DFT results

## Si self-diffusion along the Σ7 (321)[-111] symmetric tilt grain boundary in diamond-cubic Si, net charge 0 e
DFT (PBEsol) results
remark: not checked against measurements
v_Si migration energy, [-111] direction: 2.04 eV
v_Si migration energy, [1-45] direction: 2.04 eV
silicon self-interstitial migration barrier, [-111] direction: 0.93 eV
silicon self-interstitial migration barrier, [1-45] direction: 1.02 eV